crystal	system	theory	remark	C_Q(⁷¹Ga) [MHz]	EFG asymmetry parameter η
amorphous Ga-Zn-O with Ga:Zn = 2:1	Ga atom (bonded to 4 O; 3.29 Å from the defect) at an O vacancy holding two H (charge +2; as one H on metal and a hydroxyl; the missing O was bonded to 2 Ga and 2 Zn; nearest metals Ga at 1.9 Å, Zn at 1.9 Å, Ga at 2.4 Å, Zn at 2.5 Å and Zn at 3.3 Å)	r2SCAN	such values missed their lab check; a learned potential made the glass	29.7	0.23